Computed values

When Co substituting for Si at the Σ5 (310)[001] symmetric tilt grain boundary in fluorite CoSi2 (one antisite atom per 0.89 nm²) is calculated with PBEsol (remark: not checked against measurements; the antisite atom relaxes over 1 Å off that site), the min E_seg vs. substitutional solute in bulk CoSi2 (E_seg < 0: segregation favored) is -1.40 eV.